monoclinic HfO2 [P21/c], In on Hf's site next to interstitial Li, charge +1, spin 1/2, about C1 symmetry, nucleus: Li with 5 O at 1.84 to 2.13 Å, 1 In at 2.36 Å and 1 Hf at 2.62 Å, part of the defect, 6.38 Å from the atom with the most spin
functional: hybrid DFT (HSE06)
isotropic HFCC of ⁷Li: -0.14 MHz
anisotropic ⁷Li hyperfine constant b (A∥ = a + 2b): 0.29 MHz
CQ(⁷Li): -0.28 MHz
nuclear quadrupole coupling asymmetry η: 0.76
net spin within the atom's Voronoi cell: 0.000 electrons

hexagonal gallium(III) nitride, gallium-site manganese next to gallium-site lithium, charge -2, spin 2, about Cs symmetry, nucleus: Li with 4 N at 2.02 to 2.16 Å, part of the defect, 3.07 Å from the atom with the most spin
functional: DD-PBE0 on HSE06 geometries
isotropic HFCC of ⁷Li: 0.10 MHz
anisotropic ⁷Li hyperfine constant b (A∥ = a + 2b): 1.02 MHz
CQ(⁷Li): -0.09 MHz
net spin within the atom's Voronoi cell: -0.001 electrons

magnesia [#225], magnesium vacancy next to magnesium-site lithium, charge -1, spin 1, about C2v symmetry, nucleus: Li with 6 O at 2.08 to 2.24 Å, part of the defect, 2.22 Å from the atom with the most spin
functional: r2SCAN on HSE06 geometries
isotropic HFCC of ⁷Li: -1.37 MHz
anisotropic ⁷Li hyperfine constant b (A∥ = a + 2b): -0.93 MHz
CQ(⁷Li): 0.02 MHz
net spin within the atom's Voronoi cell: -0.007 electrons

w-aluminum nitride, aluminum-site lithium next to aluminum-site germanium, charge +1, spin 1, about C1 symmetry, nucleus: Li with 4 N at 1.90 to 2.30 Å, part of the defect, 2.17 Å from the atom with the most spin
functional: PBEsol on HSE06 geometries
remark: the ground state is unsure
isotropic HFCC of ⁷Li: -5.12 MHz
anisotropic ⁷Li hyperfine constant b (A∥ = a + 2b): -1.11 MHz
CQ(⁷Li): 0.30 MHz
net spin within the atom's Voronoi cell: 0.063 electrons

InGaZnO4 [P2/m], Li on Zn's site next to W on In's site, Ga and Zn ordered in rows, charge +1, spin 1/2, on the In site with 6 O at a mean 2.19 Å, about C1 symmetry, nucleus: Li with 5 O at 1.93 to 2.23 Å, part of the defect, 3.62 Å from the atom with the most spin
functional: PBEsol on HSE06 geometries
remark: sensitive to the k-mesh
isotropic HFCC of ⁷Li: -0.11 MHz
anisotropic ⁷Li hyperfine constant b (A∥ = a + 2b): 0.50 MHz
CQ(⁷Li): -0.12 MHz
net spin within the atom's Voronoi cell: 0.000 electrons

alpha-quartz silicon dioxide, lithium interstitial next to silicon-site gallium, charge -1, spin 1/2, about C1 symmetry, nucleus: Li with 4 O at 1.80 to 2.05 Å and 1 Si at 2.63 Å, part of the defect, 2.74 Å from the atom with the most spin
functional: hybrid DFT (HSE06)
remark: this charge is never the stable one
isotropic HFCC of ⁷Li: 1.70 MHz
anisotropic ⁷Li hyperfine constant b (A∥ = a + 2b): 0.89 MHz
CQ(⁷Li): -0.21 MHz
nuclear quadrupole coupling asymmetry η: 0.53
net spin within the atom's Voronoi cell: 0.004 electrons